At the r²SCAN+rVV10 level, Sr2ScO3Cl (P4/nmm) shows a computed minimum direct energy gap of 4.86 eV.